{"compound": "aqueous cleavage of the Si-O bond of Si(OH)2-O in the ring Si(OH)2O(Si(OH)2O)3 (a cluster model of SiO2) by HF", "system": "plus 3 explicit H2O, etchant conc. 1 M, proceeding associatively", "method": "PBE0-D3(BJ)/SMD//B3LYP-D4", "remark": "this method missed its lab check", "Gibbs energy of activation at 25 °C taken as the largest increase from the reactants or any preceding minimum [kJ mol⁻¹]": 55.2, "base-10 logarithm of the per-bond Eyring rate in s⁻¹ at 25 °C and an etchant concentration of 1 mol L⁻¹": 3.1}
{"compound": "Si–N bond scission by H₃PO₄ in water for the SiH(NH₂)₂–NHSiH₃ cluster model of H-rich SiN_x or polysilazane", "system": "with 3 extra explicit water molecules and 1 M etchant, via an associative route other than the lowest route identified", "method": "ωB97M-V/C-PCM//B3LYP-D4", "remark": "this method missed its lab check; ωB97M-V's Si-N barriers are far below those from measured etch rates", "Gibbs energy of activation at 25 °C taken as the largest increase from the reactants or any preceding minimum [kJ mol⁻¹]": 29.9}
{"compound": "aqueous Si–H oxidation of Si(OH)₃-H with peracetic acid as the oxidant", "system": "explicit solvation by 3 extra waters, 1 molar etchant, oxidation in more than one elementary step", "method": "r2SCAN-D4/SMD//B3LYP-D4", "remark": "this method missed its lab check", "Gibbs energy of activation at 25 °C taken as the largest increase from the reactants or any preceding minimum [kJ mol⁻¹]": 54.3, "base-10 logarithm of the per-bond Eyring rate in s⁻¹ at 25 °C and an etchant concentration of 1 mol L⁻¹": 3.3}
{"compound": "Ge-Si bond breaking by HF₂⁻(aq) in SiGe modeled as a Ge(GeH₃)₂(OH)-SiH₃ cluster", "system": "with 3 extra explicit water molecules and 1 M etchant, via an associative route other than the lowest route identified", "method": "ωB97M-V/SMD//B3LYP-D4", "remark": "this method missed its lab check; ωB97M-V's barriers for Ge and SiGe are far above those from measured etch rates", "Gibbs energy of activation at 25 °C taken as the largest increase from the reactants or any preceding minimum [kJ mol⁻¹]": 148.4}
{"compound": "Ti–O bond-breaking reaction of the TiO₂ model cluster Ti(OH)₃-OTi(OH)₃ with HO₂⁻ (O–O bond retained) in water", "system": "3 added explicit waters, c(etchant) = 1 mol/L, via initial addition of the new group to the metal", "method": "LC-ωPBE-D3(BJ)/SMD//B3LYP-D4", "remark": "this method missed its lab check; the metal has fewer neighbors than in many solids, so may react far more easily than its film; the metal may hold too few waters; ωB97M-V's barriers on metals are below measured ones; forms with a further bridge, which can be much lower, were left out", "Gibbs energy of activation at 25 °C taken as the largest increase from the reactants or any preceding minimum [kJ mol⁻¹]": 43.1, "base-10 logarithm of the per-bond Eyring rate in s⁻¹ at 25 °C and an etchant concentration of 1 mol L⁻¹": 5.2}
{"compound": "Si-H scission by H2O (aq., Si(GeH₃)F₂-H cluster for SiGe)", "system": "associative reaction in pure water with 3 more waters included explicitly, alternative to the lowest route found", "method": "DLPNO-CCSD(T)/CBS//B3LYP-D4 plus ωB97M-V/SMD solvation", "remark": "this method missed its lab check; rough, as a constrained structure stands in for a saddle", "Gibbs energy of activation at 25 °C taken as the largest increase from the reactants or any preceding minimum [kJ mol⁻¹]": 83.5}
{"compound": "the aqueous cleavage of the Ge-Si bond of GeF3-SiH3 (a cluster model of SiGe) by F⁻", "system": "3 further explicit waters, etchant at 1 mol/L, an alternative to the lowest path found, associative path", "method": "r2SCAN-D4/SMD//B3LYP-D4", "remark": "this method missed its lab check; rough, as a constrained structure stands in for a saddle; ωB97M-V's barriers for Ge and SiGe are far above those from measured etch rates", "Gibbs energy of activation at 25 °C taken as the largest increase from the reactants or any preceding minimum [kJ mol⁻¹]": 139.0}
{"compound": "acid hydrolysis of the Si–N bond in SiH₃-NHSiH₃ (a cluster model of H-rich nitride or polysilazane) by H₃O⁺ in aqueous solution", "system": "plus 3 explicit H2O, etchant conc. 1 M, proceeding associatively", "method": "r2SCAN-D4/SMD//B3LYP-D4", "remark": "this method missed its lab check; rough, as its top isn't a saddle; ωB97M-V's Si-N barriers are far below those from measured etch rates", "Gibbs energy of activation at 25 °C taken as the largest increase from the reactants or any preceding minimum [kJ mol⁻¹]": 42.2, "base-10 logarithm of the per-bond Eyring rate in s⁻¹ at 25 °C and an etchant concentration of 1 mol L⁻¹": 5.4}
{"compound": "Si–O bond cleavage in the low-k organosilicate cluster model Si(OSiH₃)₂(CH₃)–OSiH₃ by HF₂⁻ with NH₄⁺ in aqueous solution", "system": "1 M pre-complexed etchant, +3 explicit H2O, associative route", "method": "ωB97M-V/C-PCM//B3LYP-D4", "remark": "this method missed its lab check", "Gibbs energy of activation at 25 °C taken as the largest increase from the reactants or any preceding minimum [kJ mol⁻¹]": 73.1, "lg(k/s⁻¹) per bond from Eyring theory at 25 °C and c(preassociated etchant) = 1 mol/L": 0.0}
{"compound": "Si–N bond cleavage in the silicon oxynitride cluster model Si(NHSiH₃)(OSiH₃)(OH)-NHSiH₃ by OH⁻ in aqueous solution", "system": "plus 3 explicit H2O, etchant conc. 1 M, proceeding associatively", "method": "ωB97M-V/SMD//B3LYP-D4", "remark": "this method missed its lab check; ωB97M-V's Si-N barriers are far below those from measured etch rates", "Gibbs energy of activation at 25 °C taken as the largest increase from the reactants or any preceding minimum [kJ mol⁻¹]": 39.8, "base-10 logarithm of the per-bond Eyring rate in s⁻¹ at 25 °C and an etchant concentration of 1 mol L⁻¹": 5.8, "per-bond log_10(k_TST/L mol⁻¹ s⁻¹) at 25 °C in the dilute limit": 5.9}
{"compound": "aqueous cleavage of the Ge-O bond of Ge(OH)3-OSi(OH)3 (a cluster model of SiGe's oxide) by H2O2 (keeping its O-O bond)", "system": "plus 3 explicit H2O, etchant conc. 1 M, proceeding associatively", "method": "PBE0-D3(BJ)/SMD//B3LYP-D4", "remark": "this method missed its lab check", "Gibbs energy of activation at 25 °C taken as the largest increase from the reactants or any preceding minimum [kJ mol⁻¹]": 53.6, "base-10 logarithm of the per-bond Eyring rate in s⁻¹ at 25 °C and an etchant concentration of 1 mol L⁻¹": 3.4}
{"compound": "aqueous cleavage of the Si-N bond of Si(OPO(OH)2)(OH)2-NHSiH3 (a cluster model of nitride in phosphoric acid) by OH⁻", "system": "with 3 extra explicit water molecules and 1 M etchant, via an associative route other than the lowest route identified", "method": "r2SCAN-D4/SMD//B3LYP-D4", "remark": "this method missed its lab check; ωB97M-V's Si-N barriers are far below those from measured etch rates", "Gibbs energy of activation at 25 °C taken as the largest increase from the reactants or any preceding minimum [kJ mol⁻¹]": 60.2}
{"compound": "the aqueous oxidation of the Si-Si bond of Si(SiH3)F2-SiH3 (a cluster model of silicon) by H2O2 with HCl", "system": "3 further explicit waters, etchant at 1 mol/L, its parts already together, multistep oxidation", "method": "r2SCAN-D4/SMD//B3LYP-D4", "remark": "this method missed its lab check", "Gibbs energy of activation at 25 °C taken as the largest increase from the reactants or any preceding minimum [kJ mol⁻¹]": 42.3, "lg(k/s⁻¹) per bond from Eyring theory at 25 °C and c(preassociated etchant) = 1 mol/L": 5.4}
{"compound": "aqueous cleavage of the Ge-S bond of Ge(OH)3-SGeH3 (a cluster model of sulfur-passivated germanium) by H2O2 (keeping its O-O bond)", "system": "plus 3 explicit H2O, etchant conc. 1 M, proceeding associatively", "method": "PBE0-D3(BJ)/SMD//B3LYP-D4", "remark": "this method missed its lab check", "Gibbs energy of activation at 25 °C taken as the largest increase from the reactants or any preceding minimum [kJ mol⁻¹]": 97.5, "base-10 logarithm of the per-bond Eyring rate in s⁻¹ at 25 °C and an etchant concentration of 1 mol L⁻¹": -4.3}
{"compound": "the aqueous cleavage of the Si-N bond of Si(NHSiH3)3-NH2 (a cluster model of silicon nitride) by HF2⁻ with NH4⁺", "system": "3 further explicit waters, etchant at 1 mol/L, its parts already together, associative path", "method": "r2SCAN-D4/SMD//B3LYP-D4", "remark": "this method missed its lab check; ωB97M-V's Si-N barriers are far below those from measured etch rates", "Gibbs energy of activation at 25 °C taken as the largest increase from the reactants or any preceding minimum [kJ mol⁻¹]": 32.7, "lg(k/s⁻¹) per bond from Eyring theory at 25 °C and c(preassociated etchant) = 1 mol/L": 7.1}
{"compound": "aqueous cleavage of the Si-H bond of SiH(SiH3)2-H (a cluster model of silicon) by two HF", "system": "1 M pre-complexed etchant, +3 explicit H2O, associative route", "method": "LC-ωPBE-D3(BJ)/SMD//B3LYP-D4", "remark": "this method missed its lab check", "Gibbs energy of activation at 25 °C taken as the largest increase from the reactants or any preceding minimum [kJ mol⁻¹]": 94.7, "lg(k/s⁻¹) per bond from Eyring theory at 25 °C and c(preassociated etchant) = 1 mol/L": -3.8}
{"compound": "aqueous etching reaction in which HF acts with HCl to split the Si–N bond of Si(NH₂)₃-NHSiH₃ (a model cluster for Si3N4)", "system": "1 M pre-complexed etchant, +3 explicit H2O, associative route", "method": "ωB97M-V/SMD//B3LYP-D4", "remark": "this method missed its lab check; probably overstates the barrier, as another protonated group would leave first; ωB97M-V's Si-N barriers are far below those from measured etch rates", "Gibbs energy of activation at 25 °C taken as the largest increase from the reactants or any preceding minimum [kJ mol⁻¹]": 54.9, "lg(k/s⁻¹) per bond from Eyring theory at 25 °C and c(preassociated etchant) = 1 mol/L": 3.2}
{"compound": "Si–Si scission by 2 HF(aq) in Si(SiH₃)(OH)₂-SiH₃ (Si cluster model)", "system": "reactants plus 3 explicit H2O, preformed etchant complex conc. 1 M, associative mechanism, alt. to lowest path found", "method": "PBE0-D3(BJ)/SMD//B3LYP-D4", "remark": "this method missed its lab check", "Gibbs energy of activation at 25 °C taken as the largest increase from the reactants or any preceding minimum [kJ mol⁻¹]": 81.1}
{"compound": "neutral Si–N hydrolysis of Si(NHSiH₃)₂(NH₂)-NH₂ (Si3N4 cluster model) in water", "system": "+3 explicit H2O, pure H2O, associative", "method": "DLPNO-CCSD(T)/CBS//B3LYP-D4 plus ωB97M-V/SMD solvation", "remark": "this method missed its lab check; ωB97M-V's Si-N barriers are far below those from measured etch rates", "Gibbs energy of activation at 25 °C taken as the largest increase from the reactants or any preceding minimum [kJ mol⁻¹]": 91.8, "log10 of the pseudo-first-order Eyring rate constant per bond in s⁻¹ at 25 °C in pure water": -3.3}
{"compound": "F⁻-mediated splitting of Si(OH)₃-GeH₃ (SiGe model cluster) at its Si–Ge bond under aqueous conditions", "system": "plus 3 explicit H2O, etchant conc. 1 M, proceeding associatively", "method": "PBE0-D3(BJ)/SMD//B3LYP-D4", "remark": "this method missed its lab check; ωB97M-V's barriers for Ge and SiGe are far above those from measured etch rates", "Gibbs energy of activation at 25 °C taken as the largest increase from the reactants or any preceding minimum [kJ mol⁻¹]": 41.1, "base-10 logarithm of the per-bond Eyring rate in s⁻¹ at 25 °C and an etchant concentration of 1 mol L⁻¹": 5.6}
{"compound": "Si–O bond-breaking reaction of the SiO₂ model cluster Si(OH)F₂-OSiH₃ with AcOH in water", "system": "plus 3 explicit H2O, etchant conc. 1 M, proceeding associatively", "method": "ωB97M-V/SMD//B3LYP-D4", "remark": "this method missed its lab check", "Gibbs energy of activation at 25 °C taken as the largest increase from the reactants or any preceding minimum [kJ mol⁻¹]": 72.8, "base-10 logarithm of the per-bond Eyring rate in s⁻¹ at 25 °C and an etchant concentration of 1 mol L⁻¹": 0.0, "per-bond log_10(k_TST/L mol⁻¹ s⁻¹) at 25 °C in the dilute limit": 0.0}
{"compound": "Ge-H bond cleavage in GeH(SiH₃)F-H (SiGe cluster model) by aqueous HF₂⁻", "system": "adduct-free direct alternative to the lowest reaction path identified, at 1 M etchant with 3 more explicit waters", "method": "ωB97M-V/SMD//B3LYP-D4", "remark": "this method missed its lab check; ωB97M-V's barriers for Ge and SiGe are far above those from measured etch rates", "Gibbs energy of activation at 25 °C taken as the largest increase from the reactants or any preceding minimum [kJ mol⁻¹]": 119.1}
{"compound": "wet-etch step in which aqueous F⁻ breaks the SiHF-Si bond on a Si(100)-like edge of the H-capped Si10 cage", "system": "plus 3 explicit H2O, etchant conc. 1 M, proceeding associatively", "method": "PBE0-D3(BJ)/SMD//B3LYP-D4", "remark": "this method missed its lab check; B3LYP-D4 and ωB97M-V disagree, so the saddle may be misplaced", "Gibbs energy of activation at 25 °C taken as the largest increase from the reactants or any preceding minimum [kJ mol⁻¹]": 61.1, "base-10 logarithm of the per-bond Eyring rate in s⁻¹ at 25 °C and an etchant concentration of 1 mol L⁻¹": 2.1}
{"compound": "silicon nitride Si-N hydrolysis (aqueous, H₂PO₄⁻-assisted, cluster model Si(NH₂)₂(OH)-NHSiH₃)", "system": "plus 3 explicit H2O, etchant conc. 1 M, proceeding associatively", "method": "ωB97M-V/C-PCM//B3LYP-D4", "remark": "this method missed its lab check; probably overstates the barrier, as another protonated group would leave first; ωB97M-V's Si-N barriers are far below those from measured etch rates", "Gibbs energy of activation at 25 °C taken as the largest increase from the reactants or any preceding minimum [kJ mol⁻¹]": 50.2, "base-10 logarithm of the per-bond Eyring rate in s⁻¹ at 25 °C and an etchant concentration of 1 mol L⁻¹": 4.0}
{"compound": "the aqueous oxidation of the Si-H bond of SiF3-H by H2O2", "system": "3 further explicit waters, etchant at 1 mol/L, multistep oxidation", "method": "LC-ωPBE-D3(BJ)/SMD//B3LYP-D4", "remark": "this method missed its lab check", "Gibbs energy of activation at 25 °C taken as the largest increase from the reactants or any preceding minimum [kJ mol⁻¹]": 93.4, "base-10 logarithm of the per-bond Eyring rate in s⁻¹ at 25 °C and an etchant concentration of 1 mol L⁻¹": -3.6}
{"compound": "the aqueous cleavage of the Si-O bond of SiF2-O in the ring SiF2O(SiH2O) (a cluster model of strained SiO2) by F⁻", "system": "3 further explicit waters, etchant at 1 mol/L, associative path", "method": "LC-ωPBE-D3(BJ)/SMD//B3LYP-D4", "remark": "this method missed its lab check; rough, as its top isn't a saddle", "Gibbs energy of activation at 25 °C taken as the largest increase from the reactants or any preceding minimum [kJ mol⁻¹]": 41.3, "base-10 logarithm of the per-bond Eyring rate in s⁻¹ at 25 °C and an etchant concentration of 1 mol L⁻¹": 5.6}
{"compound": "aqueous cleavage of the Ge-S bond of Ge(OH)3-SGeH3 (a cluster model of sulfur-passivated germanium) by HF", "system": "plus 3 explicit H2O, etchant conc. 1 M, proceeding associatively", "method": "PBE0-D3(BJ)/SMD//B3LYP-D4", "remark": "this method missed its lab check; a lower path may exist", "Gibbs energy of activation at 25 °C taken as the largest increase from the reactants or any preceding minimum [kJ mol⁻¹]": 77.9, "base-10 logarithm of the per-bond Eyring rate in s⁻¹ at 25 °C and an etchant concentration of 1 mol L⁻¹": -0.9}
{"compound": "the aqueous cleavage of the Si-N bond of Si(OH)3-NH2 (a cluster model of silicon nitride) by HF with H3PO4", "system": "3 further explicit waters, etchant at 1 mol/L, its parts already together, associative path", "method": "ωB97M-V/C-PCM//B3LYP-D4", "remark": "this method missed its lab check; ωB97M-V's Si-N barriers are far below those from measured etch rates", "Gibbs energy of activation at 25 °C taken as the largest increase from the reactants or any preceding minimum [kJ mol⁻¹]": 21.0, "lg(k/s⁻¹) per bond from Eyring theory at 25 °C and c(preassociated etchant) = 1 mol/L": 9.1}
{"compound": "aqueous Si(OH)₃-CH₂SiH₃ + H₃O⁺ acid hydrolysis reaction (Si–C cleavage, cluster model of SiC or SiCO)", "system": "adduct-free direct alternative to the lowest reaction path identified, at 1 M etchant with 3 more explicit waters", "method": "DLPNO-CCSD(T)/CBS//B3LYP-D4 plus ωB97M-V/SMD solvation", "remark": "this method missed its lab check; probably too high, as the hydronium must stay beside the bond", "Gibbs energy of activation at 25 °C taken as the largest increase from the reactants or any preceding minimum [kJ mol⁻¹]": 170.7}
{"compound": "aqueous cleavage of the Hf-N bond of Hf(NH2)3-NHHf(NH2)3 (a cluster model of a nitrogen-rich nitride of Hf) by H3PO4", "system": "3 added explicit waters, c(etchant) = 1 mol/L, via initial addition of the new group to the metal", "method": "ωB97M-V/SMD//B3LYP-D4", "remark": "this method missed its lab check; another path, with a much lower barrier, may be taken instead; the metal has fewer neighbors than in many solids, so may react far more easily than its film; the metal may hold too few waters; ωB97M-V's barriers on metals are below measured ones; forms with a further bridge, which can be much lower, were left out", "Gibbs energy of activation at 25 °C taken as the largest increase from the reactants or any preceding minimum [kJ mol⁻¹]": 76.7, "base-10 logarithm of the per-bond Eyring rate in s⁻¹ at 25 °C and an etchant concentration of 1 mol L⁻¹": -0.7}
{"compound": "Ti-O bond breaking by H₂PO₄⁻(aq) in TiO₂ modeled as a Ti(OH)₃-OTi(OH)₃ cluster", "system": "extra explicit H2O: 3, etchant: 1 mol/L, path: alternative to lowest found, mechanism: metal binds incoming group first", "method": "ωB97M-V/SMD//B3LYP-D4", "remark": "this method missed its lab check; the metal has fewer neighbors than in many solids, so may react far more easily than its film; the metal may hold too few waters; ωB97M-V's barriers on metals are below measured ones; forms with a further bridge, which can be much lower, were left out", "Gibbs energy of activation at 25 °C taken as the largest increase from the reactants or any preceding minimum [kJ mol⁻¹]": 62.1}
{"compound": "the aqueous cleavage of the Si-N bond of Si(NHSiH3)3-NH2 (a cluster model of silicon nitride) by water (helped by acetic acid)", "system": "3 further explicit waters, etchant at 1 mol/L, an alternative to the lowest path found, associative path", "method": "PBE0-D3(BJ)/SMD//B3LYP-D4", "remark": "this method missed its lab check; ωB97M-V's Si-N barriers are far below those from measured etch rates", "Gibbs energy of activation at 25 °C taken as the largest increase from the reactants or any preceding minimum [kJ mol⁻¹]": 40.6}